{"formula": "triclinic Mo2OsTe4", "sg": "#2", "case": "temperature: 300", "xc": "Boltzmann equation in r2SCAN+rVV10", "directionally averaged lattice thermal conductivity κL at 300 K from the r2SCAN phonon BTE [W/m·K]": 7.47, "lattice thermal conductivity along the least conductive direction at 300 K (BTE, r2SCAN) [W/m·K]": 7.01, "κL anisotropy (max/min) at 300 K from the r²SCAN phonon BTE": 1.13, "mean phonon Γ/ω at 300 K (r2SCAN BTE) [%]": 0.63, "off-diagonal fraction κOD/κL at 300 K (BTE, r2SCAN) [%]": 0.62}
{"formula": "rhombohedral Pr2Sr2As3Br", "sg": "#166", "case": "temperature: 300", "xc": "Boltzmann equation in r2SCAN+rVV10", "directionally averaged lattice thermal conductivity κL at 300 K from the r2SCAN phonon BTE [W/m·K]": 3.37, "lattice thermal conductivity along the least conductive direction at 300 K (dispersion-corrected r2SCAN) [W/m·K]": 1.61, "lattice thermal conductivity anisotropy κ_max/κ_min at 300 K (dispersion-corrected r2SCAN)": 2.6, "r2SCAN+vdW average phonon linewidth-to-frequency ratio at 300 K [%]": 1.0, "off-diagonal fraction κOD/κL at 300 K (BTE, r2SCAN) [%]": 3.35}